{"formula": "gallium mononitride", "case": "Cd_Ga-Ca_Ga pair, net spin 0 μB at charge 0 and 1 μB at charge -1", "xc": "HSE06", "remark": "the spin is unsure; may be a broken-symmetry spin state; such energies were too low in their lab check", "vertical photoluminescence energy for electron capture at charge 0 [eV]": 2.20, "vertical optical transition energy for hole ionization at q = 0 [eV]": 1.02}
{"formula": "hydroxylated wurtzite ZnO(0001), with 5.6 bridging OH per nm²", "case": "In atom (in C6H15InN; bonded to 2 C, and to 2 O of the surface) of the adsorbed product of the step O-H* + InMe2(dmp) → O-InMe(dmp)* + CH4 (dmp = 3-dimethylaminopropyl), coverage 0.92 per nm²", "xc": "r2SCAN+rVV10", "remark": "the slab has an unscreened polarization field; the product may have lower forms", "length of the shortest indium–carbon bond [Å]": 2.17, "longest In–C bond [Å]": 2.19, "shortest In–O bond length to the surface [Å]": 2.11, "longest adsorbate–surface In–O bond [Å]": 2.17, "height above the topmost non-hydrogen atom of the adsorbate-free surface [Å]": 1.6}
{"formula": "amorphous form of In2O3", "case": "In atom (bonded to 6 O at 2.09 to 2.53 Å), defect-free, quenched sample 6", "xc": "LAK on r2SCAN geometries", "remark": "such values missed their lab check, which had only other elements; a learned potential made the glass", "¹¹⁵In quadrupole coupling C_Q (eQV_zz/h) [MHz]": 325}
{"formula": "germanium(II) telluride", "sg": "R3m, no. 160", "case": "polar rhombohedral structure, in biaxial tension in (11-20), equal strains in the plane, free along its normal", "xc": "r2SCAN", "through-thickness strain at 0.8% equibiaxial strain [%]": -0.3, "through-thickness strain at 2% equibiaxial strain [%]": -0.8, "through-thickness strain at 4% equibiaxial strain [%]": -1.6, "through-thickness strain at 6% equibiaxial strain [%]": -2.5}
{"formula": "Au atom inserted into amorphous La2O3", "case": "charge 0, mean over cells' lowest sites", "xc": "r2SCAN", "remark": "not checked against measurements; a learned potential made the glass; charge or spin leaves the guest in some cells; the glass settled further in some cells", "formation energy in the Au-rich limit (bulk Au reference) [eV]": 2.17, "solution energy relative to an isolated Au atom [eV]": -1.26}
{"formula": "H at an interstitial site in amorphous InGaZnO4 formed by cooling at 270 K/ps", "case": "168-atom sample no. 6", "xc": "HISS + transition-state theory with r2SCAN prefactors", "remark": "a learned potential made the glass; the activation energy is too high, to judge by measurements", "log10 defect diffusivity (cm²/s), 100 °C, E_F at conduction band minimum, trapping at q = -1": -21.3}
{"formula": "antipolar Pbca phase of Hf0.5Zr0.5O2 with La and W substituted on 12.5% and 6.25% of the cation sites, respectively", "case": "stress-free, one quasi-random Hf13Zr13La4W2O64 cell", "xc": "r2SCAN+rVV10", "effective coordination of W atoms": 5.8, "average bond length l_av of W [Å]": 1.944, "effective coordination of O atoms": 3.2, "average bond length l_av of O [Å]": 2.132}
{"formula": "amorphous In-Ga-Zn-O (In:Ga:Zn = 5:1:6)", "case": "O atom (bonded to 4 In; to 3 In and 1 Zn without the defect; 3.39 Å from the defect) at an O vacancy with one H 2.5 Å away (charge -1; as H on metal; the missing O was bonded to 2 In and 2 Zn; the metals nearest to the vacant site are In at 1.6 Å, In at 1.9 Å, In at 2.5 Å, Zn at 2.5 Å and Zn at 2.8 Å)", "xc": "r2SCAN", "remark": "such values missed their lab check; a learned potential made the glass; it may ionize in a larger cell; metals trap two of the electrons, and in HSE06 such forms are almost never as stable as charge +1; includes a lasting rearrangement of the glass", "nuclear quadrupole coupling constant C_Q of ¹⁷O [MHz]": -2.54, "quadrupole asymmetry parameter η": 0.10}